| Formula | Space group | Case | Functional | Remark | Result | measured |
|---|---|---|---|---|---|---|
| ordered HgS₀.₅Te₀.₅ | R3m | - | HSEsol | - | calculated band gap 0.0 eV | - |
| Zr₅NbN₆ | P3̄m1 | - | DFT (r2SCAN) | - | volume 12 Å³ per atom | - |
| Ba₄ZrTiSn₂O₁₂ | I4/mmm | under biaxial strain of +2% in the (100) plane | rigid-ion Morse (force field) | - | energy relative to the unstrained cell 10.62 meV/atom; mean in-plane stress, positive in tension 5.950 GPa | - |
| CdWMoO₆ | - | 2D form | DFT (r2SCAN) | - | density of states within about 0.2 eV of the Fermi level 0.334 states/eV per atom | - |
| BeHgZn2Te4 | Pm | - | DFT (PBEsol) | - | energy of formation -0.3 eV per atom | - |
| cubic perovskite RbZnF₃ | - | under biaxial strain of +1.5% in the (111) plane | r²SCAN+D3(BJ) | - | energy relative to the unstrained cell 2.932 meV/atom; mean in-plane stress, positive in tension 2.229 GPa | - |
| TiO₂ | P4₂/mnm | in the SnO₂ lattice | DFT (PBEsol) | - | bulk modulus 88 GPa | unstrained TiO2 (rutile, P42/mnm): bulk modulus 206 GPa |
| ordered Al₀.₅Ga₀.₅N | P4/mmm | - | PBE+D3 | - | bulk modulus 240 GPa | - |
| InAlPSb | P4̄m2 | - | SevenNet-l3i5 (machine-learned potential) | - | lowest optical phonon at the zone centre (negative if imaginary) 50.89 cm⁻¹ | - |
| Na2TaNbO6 | R3 | - | DFT-LDA | - | lowest optical phonon at the zone centre (negative if imaginary) 85.36 cm⁻¹ | - |
| B2 CuZr | - | -0.5% uniaxial strain parallel to [110] | DFT (PBEsol) | - | density of states within about 0.2 eV of the Fermi level 1.341 states/eV per atom; mean Fermi velocity 3.066 10⁵ m/s; energy relative to the unstrained cell 0.020 meV/atom; uniaxial stress, positive in tension -0.254 GPa | - |
| ordered Cd₀.₂₅Zn₀.₇₅Se | Amm2 | - | SevenNet-l3i5 (machine-learned potential) | without LO-TO splitting | top optical phonon 201 cm⁻¹ | - |